First-principles data

* elementary step H2O* → OH* + H* on O-covered Ru(0001) with 11.8 preadsorbed O atoms per nm², 1.02 nm² cell: harmonic transition-state theory on optB88-vdW//rev-vdW-DF2 (remark: the same calculation in rev-vdW-DF2 missed its lab check on clean surfaces' barriers; the layer rearranges into a higher form than its reference, and a lower one may exist) log10 k_fwd (s⁻¹) at 200 °C -0.5, log10 k_fwd (s⁻¹) at 300 °C 1.8, log10 k_fwd (s⁻¹) at 400 °C 3.5